Calculated properties

nickel metasilicate in C2/c, monoclinic was studied in r2SCAN+rVV10, where its calculated Eg equals 2.40 eV.
a SrPdSb(11-20) slab in P63/mmc, hexagonal (4.5 Å slab) was studied in HISS, where its calculated Eg equals 0.00 eV.
MnAg8Cu2 in C2/m, monoclinic was studied in HISS, where its calculated Eg equals 0.00 eV.
LiAgHgBr4 in I-4, tetragonal was studied in HSE, where its calculated Eg equals 3.02 eV.
Within GGA-PBEsol, NaAuPbSe2 in P2/c, monoclinic is found to have a calculated Eg of 0.56 eV.
Within GAM, a TlMnAsI6(11-20) slab in P312, trigonal (7.3 Å slab) is found to have a calculated Eg of 2.01 eV.
Within HISS+SOC, an ordered Mg0.4Cd0.6S(100) slab in Imm2, orthorhombic (8.1 Å slab) is found to have a calculated Eg of 3.74 eV.
The (001) surface of weissbergite (TlSbS2) in P-1 (11.2 Å film) was studied in LDA, where its calculated Eg equals 1.46 eV. In the lab, bulk TlSbS2 (P-1) shows a band gap of 1.42 eV (thermal gap, conductivity vs temperature).
The (100) surface of BaPd2InGe in P4/nmm (9.0 Å film) was studied in GGA-PBEsol, where its calculated Eg equals 0.00 eV.
In3Al3N5As in Cm, monoclinic was studied in mBEEF, where its calculated Eg equals 0.00 eV.
ZnSc2SnN4 in Pm was studied in LAK, where its calculated Eg equals 1.40 eV.
an Ag5F6(010) slab in C2/m, monoclinic (4.9 Å slab) was studied in HISS, where its calculated Eg equals 0.00 eV.
Within HSE, a BaPdZn2(001) slab in Cmcm, orthorhombic (7.6 Å slab) is found to have a calculated Eg of 0.00 eV.
a Ba2LuWO6(110) slab in Fm-3m, cubic (11.7 Å slab) was studied in HSE, where its calculated Eg equals 0.00 eV.
an IrSbAs(100) slab in P21/c, monoclinic (11.6 Å slab) was studied in r²SCAN (remark: doubtful: the gap is so narrow that the bands may be crossed or inverted), where its calculated Eg equals 0.06 eV. As measured, bulk IrSbAs (phase not stated) has a band gap of 0.4 eV (ceramic, approximate thermal gap, sintered sample, data up to 800 K, resistivity versus temperature).
Within r2SCAN+D3(BJ), Zr5In in Cmmm, orthorhombic is found to have a calculated Eg of 0.00 eV.
Mn2CoBi3S6 in C2/m, monoclinic was studied in r²SCAN, where its calculated Eg equals 0.00 eV.
Within MS-B86bl, a V2Pd3(001) slab in Cmcm, orthorhombic (6.5 Å slab) is found to have a calculated Eg of 0.00 eV.
Within HSE12+SOC, an Y2ZnAl(110) slab in P4/mmm, tetragonal (10.0 Å slab) is found to have a calculated Eg of 0.00 eV.
a LaAgAl4Ge2(10-10) slab in R-3m, rhombohedral (4.9 Å slab) was studied in HSE, where its calculated Eg equals 0.00 eV.
The (010) surface of Sr3Al2Si2 in Immm (11.9 Å film) was studied in HSEsol, where its calculated Eg equals 0.00 eV.
Pb2SnSSe2 in Imm2, orthorhombic was studied in HSEsol, where its calculated Eg equals 0.29 eV.
Within PBEsol+DMFT, Hf2IrRhCo2Ga2 in P-4m2, tetragonal is found to have a calculated Eg of 0.00 eV.
a Ga2Al2NP3(11-20) slab in P3m1, trigonal (3.7 Å slab) was studied in HSE, where its calculated Eg equals 3.15 eV.